Simulation summary

The etch step *OH + *OH → *O + H2O(g) (H2O forming from OH and a neighbouring OH; once the site has reacted with 2 HF) on clean alpha-Al2O3 (1-102) (1.22 nm² cell) was studied in HSE06-D3(BJ)//r2SCAN+rVV10 (remark: the initial surface may have a lower form), where its theoretical initial thin-slab band gap including surface states equals 5.72 eV, its position of the slab's highest filled level prior to reaction, with the vacuum level set to zero equals -7.87 eV and its slab conduction band minimum (CBM) including surface states, relative to vacuum, before reaction equals -2.16 eV.

Within HSE06-D3(BJ)//r2SCAN+rVV10, the etch step (*Ge)(*Si)GeCl2 + HCl(g) → (*Ge)GeCl3 + *SiH (HCl breaking the Ge-Si back bond; once the site has reacted with 1 HCl) on Si0.5Ge0.5(100)-(2×1), with one Cl on each dimer atom (at the Ge that starts bonded to Cl at 2.17, Cl at 2.18, Si at 2.41 and Ge at 2.45 Å, whose 2.41 Å bond breaks, 1.22 nm² cell) (remark: includes the strain of a crowded layer; its k-points omit Γ, so the gap may be too wide; one random arrangement of the alloy) is found to have a theoretical initial thin-slab band gap including surface states of 1.94 eV, a position of the slab's highest filled level prior to reaction, with the vacuum level set to zero of -6.60 eV, a slab conduction band minimum (CBM) including surface states, relative to vacuum, before reaction of -4.67 eV, a theoretical thin-slab band gap including surface states at the transition state of 1.13 eV and a theoretical thin-slab band gap including surface states with the products adsorbed of 2.08 eV.

The reaction La-O-H* + Ti(OMe)4 → La-O-Ti(OMe)3* + MeOH (next cycle's ligand exchange; following O-H* + LaCp3 → O-La(C5H5)2* + CpH and then O-La(C5H5)2* + H2O → O-La(C5H5)(OH)* + CpH and then O-La(C5H5)(OH)* + H2O → O-La(OH)2* + CpH; the grafted La is bonded to two O and two OH of the surface) on hydroxylated α-cristobalite SiO2(101) (single silanols, 4.9 OH/nm²) (1.63 nm² cell) was studied in HSE06-D3(BJ)//r2SCAN+rVV10 (remark: the starting surface has a lower form), where its theoretical band gap of the thin slab before the reaction step (surface states included) equals 6.73 eV, its ε_HOMO of the starting slab relative to the vacuum level equals -7.96 eV, its lowest unoccupied orbital energy of the unreacted slab on the vacuum scale equals -1.23 eV, its theoretical band gap of the thin slab at the transition state (surface states included) equals 5.83 eV, its theoretical electronic gap of the thin slab model with its surface states following the reaction and release of any volatile product equals 6.26 eV and its highest occupied orbital energy E_HOMO of the reacted slab (vacuum level at zero, any gaseous product desorbed) equals -7.47 eV.

Within HSE06-D3(BJ)//r2SCAN+rVV10, a neutral Zn atom on Al's site in pristine AlN(11-20) (1.07 nm² cell) (remark: its k-points omit Γ, so the gap may be too wide) is found to have a theoretical slab band gap with Zn in the top atomic layer of 1.41 eV, a vacuum-aligned HOMO energy of the slab with Zn in the top atomic layer of -6.18 eV, a lowest unoccupied level of the slab with Zn in the top atomic layer, relative to vacuum of -4.77 eV, a theoretical slab band gap including surface states, Zn in the second atomic layer of 1.29 eV, a highest occupied state of the slab with Zn in the second atomic layer, with respect to vacuum of -6.26 eV and a LUMO of the slab with Zn in the second atomic layer vs. vacuum of -4.97 eV.

Within HSE06-D3(BJ)//r2SCAN+rVV10, the etch step (*Ge)SiI3 + HCl(g) → *GeH + SiI3Cl(g) (HCl breaking the last Si-Ge back bond) on Ge(111), with one H on each top Ge atom (1.25 nm² cell) (remark: its k-points omit Γ, so the gap may be too wide) is found to have a theoretical initial thin-slab band gap including surface states of 1.82 eV, a position of the slab's highest filled level prior to reaction, with the vacuum level set to zero of -5.10 eV, a slab conduction band minimum (CBM) including surface states, relative to vacuum, before reaction of -3.28 eV, a theoretical thin-slab band gap including surface states at the transition state of 0.99 eV, a theoretical gap between the highest occupied and lowest unoccupied levels of the thin slab, surface states included, after the step and loss of any gaseous product of 1.82 eV and a highest occupied orbital energy ε_HOMO of the slab relative to E_vac (post-step, any volatile product removed) of -4.86 eV.

The etch step (*N)2(*NH)Si(SH) + HF(g) + H2O(g) → (*N)2SiF(SH) + *NH2 + H2O(g) (HF breaking the Si-N back bond (to *NH), with H2O as the proton's relay) on β-phase Si3N4 (0001) surface functionalized with NH2 at 6.0 groups/nm² and NH at 6.0 groups/nm² (1.50 nm² cell) was studied in HSE06-D3(BJ)//r2SCAN+rVV10, where its theoretical initial thin-slab band gap including surface states equals 4.36 eV, its position of the slab's highest filled level prior to reaction, with the vacuum level set to zero equals -5.16 eV and its slab conduction band minimum (CBM) including surface states, relative to vacuum, before reaction equals -0.80 eV.

The etch step *In + *OH + HF(g) → *In-F + H2O(g) (HF turning OH into H2O) on hydroxylated bixbyite In2O3(111), with 3.4 bridging OH per nm² (1.78 nm² cell) was studied in HSE06-D3(BJ)//r2SCAN+rVV10, where its theoretical initial thin-slab band gap including surface states equals 2.70 eV, its position of the slab's highest filled level prior to reaction, with the vacuum level set to zero equals -6.47 eV, its slab conduction band minimum (CBM) including surface states, relative to vacuum, before reaction equals -3.77 eV, its theoretical gap between the highest occupied and lowest unoccupied levels of the thin slab, surface states included, after the step and loss of any gaseous product equals 2.70 eV, its highest occupied orbital energy ε_HOMO of the slab relative to E_vac (post-step, any volatile product removed) equals -6.70 eV and its bottom of the slab's unoccupied states relative to vacuum at the end of the step, with any evolved gas removed equals -4.00 eV.

Within HSE06-D3(BJ)//r2SCAN+rVV10, the etch step ClF3(g) → ClF (near the surface, with no covalent bond to it) + F (held as an anion, near the surface but with no covalent bond to it) + F (on the site's own Si), with the surface's Si-Si parted (the first reaction of ClF3 near the Si-Si dimer bond of (*Si)2(*SiCl)SiCl) on Si(100)(2×1) with two Cl atoms per dimer (one on each Si) (1.18 nm² cell) (remark: its k-points omit Γ, so the gap may be too wide; the path was followed in a higher electronic state) is found to have a theoretical thin-slab band gap including surface states with the products adsorbed of 1.01 eV.

The etch step Br2(g) → Br and Br, at the surface (Br2 breaking its Br-Br bond) on bare hexagonal La2O3(0001) (1.20 nm² cell) was studied in r2SCAN+rVV10, where its theoretical initial thin-slab band gap including surface states equals 4.46 eV and its theoretical thin-slab band gap including surface states with the products adsorbed equals 2.39 eV.

The etch step *GaCl2 + Cl2(g) → *GaCl2-Cl + Cl (on 1 P), where Cl is shared with Ga (Cl2 splitting its Cl-Cl bond; once the site has reacted with 2 Cl2) on adsorbate-free GaP(110) (1.25 nm² cell) was studied in HSE06-D3(BJ)//r2SCAN+rVV10 (remark: its k-points omit Γ, so the gap may be too wide), where its theoretical initial thin-slab band gap including surface states equals 2.27 eV, its position of the slab's highest filled level prior to reaction, with the vacuum level set to zero equals -6.66 eV, its slab conduction band minimum (CBM) including surface states, relative to vacuum, before reaction equals -4.38 eV and its theoretical thin-slab band gap including surface states with the products adsorbed equals 2.34 eV.

The etch step ClF3(g) → ClF (on 1 As) + 2 F (each on 1 Ga) (ClF3 breaking its Cl-F bond) on adsorbate-free GaAs(110) (1.35 nm² cell) was studied in r2SCAN+rVV10 (remark: a lower product lies off this path; its k-points omit Γ, so the gap may be too wide), where its theoretical thin-slab band gap including surface states with the products adsorbed equals 0.45 eV.

Within HSE06-D3(BJ)//r2SCAN+rVV10, the reaction F* + H* → HF(g) (recombinative desorption) at two neighbouring top atoms (C-F and C-H) on otherwise H-covered diamond(111) surface (0.88 nm² cell) (remark: a structure isn't fully relaxed; its k-points omit Γ, so the gap may be too wide) is found to have a theoretical electronic gap of the thin slab model with its surface states following the reaction and release of any volatile product of 2.77 eV, a highest occupied orbital energy E_HOMO of the reacted slab (vacuum level at zero, any gaseous product desorbed) of -4.34 eV and a lowest unoccupied orbital energy of the slab on the vacuum scale after the step, once any gaseous product has left of -1.58 eV.